| Compound | Space group | Theory | cv at 298 K [kJ/(kg K)] |
|---|---|---|---|
| Sr2Bi2O5 | P21/c | r2SCAN | 0.289 |
| In3SeF7 | P3m1 | r²SCAN+rVV10 | 0.431 |
| lithium strontium nitride LiSrN | P4₂/mmc | r2SCAN | 0.572 |
| ilmenite CdO₃Ti | R3̄ | r2SCAN | 0.466 |
| rubidium iron sulfide RbFeS₂ | C2/c | r²SCAN+rVV10 | 0.445 |
| C₁₈H₁₄MnN₈O₄ | P1̄ | r²SCAN+rVV10 | 1.16 |
| perovskite-type NbO₃Rb | Amm2 | r2SCAN | 0.440 |
| NaBC6H3F5 | P21 | r²SCAN+rVV10 | 1.01 |